Simulation summary

Task: estimate the r2SCAN result for α-B2O3 in P3121.
Answer: shear modulus μ 51 GPa and E-modulus 114 GPa
Experiment gives B2O3 (amorphous) a Young's modulus of 17 GPa. Experiment gives B2O3 (amorphous, glass) a shear modulus of 6.55 GPa (298 K).